Simulation summary

| Crystal | Space group | Theory | Result |
|---|---|---|---|
| Pd₃Pt₂Au₄ | C2/m | DFT (r2SCAN) | mean Bader effective charge QB of Pd 0.09 e; mean Bader effective charge QB of Pt -0.12 e; mean Bader effective charge QB of Au -0.01 e |
| Sc₅CoNi₄ | P4/mmm | DFT (r2SCAN) | mean Bader effective charge QB of Sc 1.47 e; mean Bader effective charge QB of Co -1.46 e; mean Bader effective charge QB of Ni -1.47 e |